Sc3Ru3Ga2B (P-62m) / r²SCAN / electrons per atom (filled shells, Ga 4p): 2.4 / band centre from the Fermi level (filled shells, Ga 4p): -2.27 eV / electrons per atom (filled shells, B 2p): 2.5 / band centre from the Fermi level (filled shells, B 2p): -3.51 eV
Fr$_{2}$Rh$_{3}$S$_{4}$ (Fmmm) / r2SCAN+rVV10 / energy above hull: 0.0 meV/atom / density: 6.24 g/cm³ / formation energy with spin-orbit coupling: -0.822 eV/atom